{"formula": "silver plutonium fluoride Ag4PuF10", "sg": "I4/m", "xc": "r²SCAN+U", "magnetisation [T]": 0.11, "spin polarisation at Fermi level [%]": 100}
{"formula": "Y3Al intermetallic", "sg": "Immm", "xc": "DFT (r2SCAN)", "mean Bader charge (Al) [e]": -2.18}
{"formula": "K3Pt2S4", "sg": "Cmcm", "xc": "r²SCAN+rVV10", "mean Bader charge (K) [e]": 0.82, "mean Bader charge (Pt) [e]": 0.17, "mean Bader charge (S) [e]": -0.70}
{"formula": "Ir2AuZn8", "sg": "Cmmm", "xc": "DFT (r2SCAN)", "nearest neighbours (Ir–Zn) [Å]": 2.44, "nearest neighbours (Au–Zn) [Å]": 2.55, "nearest neighbours (Zn–Zn) [Å]": 2.58}
{"formula": "manganese protactinium selenide MnPaSe3", "sg": "Cmcm", "xc": "DFT (r2SCAN)", "electron mass (along c) [m_e]": 4.8, "electron mass (along a) [m_e]": 14, "electron mass (along b) [m_e]": 47}
{"formula": "Hf2ZrAl2 intermetallic", "sg": "P4/mbm", "xc": "DFT (r2SCAN)", "states at the Fermi level [per eV per atom]": 0.92}
{"formula": "MgMn4O8", "sg": "C2/m", "xc": "hybrid DFT (HSE06)", "calculated least direct gap [eV]": 2.80}
{"formula": "Ba2Mn2P2N", "sg": "C2/m", "xc": "DFT (r2SCAN)", "bulk modulus [GPa]": 55}